First-principles data

crystal & case & method & remark & log10 of the reaction rate per free site in s⁻¹ from the gas phase at 1 Torr and 25 °C & log10 of the reaction rate per free site in s⁻¹ from the gas phase at 1 Torr and 250 °C & log10 of the reaction rate per free site in s⁻¹ from the gas phase at 1 Torr and 600 °C & log base 10 of the per-second reaction rate constant of the adsorbed species at 25 °C & log base 10 of the per-second reaction rate constant of the adsorbed species at 250 °C \\
\hline
Si(111) with a monolayer of H (one on each outermost Si atom) & etch step (*Si)GeCl3 + H2O(g) → *SiH + GeCl3(OH)(g) (H2O breaking the last Ge-Si back bond), 1.15 nm² cell & transition-state theory on rev-vdW-DF2//r²SCAN+rVV10 & r2SCAN+rVV10 missed its lab check on barriers & -31.0 & -16.5 & -8.7 & -25.6 & -9.9 \\
(101) surface of α-cristobalite SiO$_{2}$ with a single-silanol density of 4.9 nm⁻² & etch step (*O)2SiF2 + CF4(g) → (*O)SiF3 + *OCF3 (CF4 breaking the Si-O back bond; once the site has reacted with 1 HF), 1.63 nm² cell & transition-state theory on rev-vdW-DF2//r²SCAN+rVV10 & r2SCAN+rVV10 missed its lab check on barriers & -48.0 & -26.8 & -15.4 & -40.4 & -18.4 \\